Simulation summary

[dielectric-dependent range-separated hybrid r²SCAN] O on S's site in free-standing monolayer MoSSe (Janus 2H) (remark: a charge is only barely stable): ground-state charge for electron chemical potential at midgap = 0.00 e, most positive thermodynamically stable charge = 1 e, most negative stable charge state = 0.00 e